DFT results

compound; space group; case; method; remark; result
unmodified HfO₂(001) in the monoclinic phase; -; ordered monolayer of the carboxylic acid C7H5F9O2 (R-COOH → RCOO* + H*, R = 1H,1H,2H,2H-perfluorohexyl, H* on a surface anion); r2SCAN+rVV10 on rev-vdW-DF2 geometries; "not checked against measurements; the surface may rebuild to a lower form; a small difference, which magnifies errors; at one density or more, includes a rearrangement of the surface"; "incremental reaction energy per added molecule (1.90 → 2.53 nm⁻², negative if exothermic) -2.9 eV; incremental reaction energy per added molecule (2.53 → 3.79 nm⁻², negative if exothermic) -2.6 eV"
amorphous gallium zinc oxide with an atomic Ga:Zn ratio of 2:1; -; "Ga atom (bonded to 4 O; 2.33 Å from the defect) at interstitial H (charge +1; as a hydroxyl; nearest metals Ga at 2.3 Å, Ga at 2.4 Å, Ga at 2.6 Å, Zn at 2.6 Å and Zn at 3.0 Å)"; LAK on r2SCAN geometries; "such values missed their lab check; a learned potential made the glass"; ⁷¹Ga C_Q 14.4 MHz
amorphous In-Ga-Zn oxide (In:Ga:Zn = 2:3:1); -; "Ga atom (bonded to 5 O; 2.76 Å from the defect) at an O vacancy (charge 0; the missing O was bonded to 2 In and 2 Ga; nearest metals Ga at 1.6 Å, In at 1.8 Å, In at 2.5 Å, Ga at 2.8 Å and Zn at 2.9 Å)"; LAK on r2SCAN geometries; "such values missed their lab check; a learned potential made the glass"; ⁷¹Ga C_Q 14.8 MHz
BN; F-43m; Mg on B's site next to Mg on B's site, charge 0, spin 1, about C2v symmetry, nucleus: Mg with 4 N at 1.81 to 1.86 Å, part of the defect, 1.86 Å from the atom with the most spin, mean of 2 alike; HSE06; probably depends on the cell's size; "C_Q(²⁵Mg) 13.6 MHz; quadrupolar asymmetry parameter η_Q 0.20; site spin magnetisation (Voronoi-cell integration) 0.025 electrons; integrated s spin density inside the atomic PAW sphere -0.004 electrons; N_p↑ − N_p↓ in the atom's PAW sphere 0.014 electrons; d-orbital spin population in the atom's PAW sphere 0.013 electrons"
3C-SiC; F-43m, no. 216; Be_Si center, 3C polytype, charge -1, spin 1/2, about C3v symmetry, nucleus: C with 4 Si at 1.88 to 1.90 Å, 2.95 Å from the atom with the most spin, mean of 3 alike; PBEsol on HSE06 geometries; -; "isotropic ¹³C hyperfine coupling constant 10.7 MHz; dipolar part of the ¹³C hyperfine interaction, (A∥ − A_iso)/2 5.03 MHz; site spin magnetisation (Voronoi-cell integration) 0.047 electrons"
molybdenum (110) with 0.5 monolayer of adsorbed oxygen in threefold hollow sites, forming a (2×1) superstructure; -; one impact of a neutral 15 eV Ar atom, θ_i = 0°, aim point 0.1 Å off the centre of the largest gap between the top atoms, impact parameters 1.57 Å to Mo (0.1 Å below the top) and 1.60 Å to Mo (0.1 Å below the top), T = 0 K, depth zero at the host's topmost atom and positive inward; r2SCAN molecular dynamics; one trajectory, not a mean; "projectile kinetic energy at 57.1 fs 0.60 eV; projectile kinetic energy at 78.1 fs 2.60 eV; projectile kinetic energy at 96.1 fs 3.25 eV; projectile kinetic energy at 111.1 fs 3.43 eV; projectile kinetic energy at 126.1 fs 3.47 eV; projectile kinetic energy at 141.1 fs 3.46 eV"
CH₂CH(CH₂)NC(CH₂)NC(CH₂)CH₂ on (010)-oriented NiSi with a mixed Ni/Si terminating layer (crystal axes chosen so that b < a < c); -; -; r2SCAN+rVV10//rev-vdW-DF2; the same calculation in rev-vdW-DF2 missed its lab check; ΔE_form with CH₄, NH₃ and H₂ gases as the energy reference 6.87 eV
luzonite Ga3AlAs4; P-43m; Nb on Ga's site, an ordered alloy; r2SCAN with HSE06 band edges; -; "ZPL of the conduction-band-to-defect transition (initial charge state +1) 1.22 eV; relaxation energy for electron capture in charge state +1 0.10 eV; luminescence band width at 300 K for capture of an electron by the defect with charge +1 0.17 eV"